KLaS2 (R-3m), at 600 K | r2SCAN+rVV10 | median heat-carrier speed in the least thermally conductive direction 1.6 km/s | τ_median of heat carriers along the axis of smallest κ 11 ps
cubic Ba2ZnTeO6 (Fm-3m) | r2SCAN meta-GGA | hole effective mass in the Fröhlich model 2.1 m₀ | m_e* (Fröhlich model) 0.24 m₀
tetragonal tantalum oxide phosphate (P4/n), at 600 kelvin | r2SCAN meta-GGA | cutoff frequency for 50% of the phonon heat transport in 100 nm grains 107 1/cm | cutoff frequency for 90% of the phonon heat transport in 100 nm grains 757 1/cm
orthorhombic LuCuO3 (Pnma), at 300 kelvin | r2SCAN meta-GGA | phonon thermal conductivity along the a axis 5.2 W m⁻¹ K⁻¹ | lattice thermal conductivity along the b axis 11 W m⁻¹ K⁻¹ | c-axis lattice thermal conductivity 6.5 W m⁻¹ K⁻¹
Mg5ZnN4 (Pmmn) | r2SCAN meta-GGA | high-frequency dielectric constant 5.29 | lattice contribution to the static dielectric constant 8.70 | refractive index (RI) 2.30 | optical birefringence 0.104 | normal-incidence reflectance below the band gap 0.155 | electronic dipole polarizability 17.0 Å³ per formula unit
monoclinic KPrPdO3 (C2/m), n-type conduction | HSE06 hybrid DFT | maximum S²σ/τ at 300 K 28 ×10¹⁰ W/(m K² s) | maximum S²σ/τ at 600 K 51 ×10¹⁰ W/(m K² s) | maximum S²σ/τ at 900 K 73 ×10¹⁰ W/(m K² s)
rhombohedral InSbSe2 (R-3m) | HSE06 + SOC | Seebeck coefficient along a at zero doping and T = 300 K -21 uV/K | Seebeck coefficient along a at zero doping and T = 600 K 3 uV/K | Seebeck coefficient along a at zero doping and T = 900 K 14 uV/K | c-axis Seebeck coefficient α_c (undoped, T = 300 K) 46 uV/K | c-axis Seebeck coefficient α_c (undoped, T = 600 K) 65 uV/K | c-axis Seebeck coefficient α_c (undoped, T = 900 K) 61 uV/K
orthorhombic La2Mg4RhAg (Amm2) | r2SCAN meta-GGA | λ_ep 0.36 | Σλ_ν/λ for the three lowest phonon branches (ν = 1–3) 35 % | critical temperature for superconductivity 0.00 K | T_c (anisotropic) 0.00 K | electronic specific heat coefficient γ including electron-phonon enhancement 13 mJ/(K² mol of formula units) | density of states at the Fermi level for both spins 0.52 per eV per atom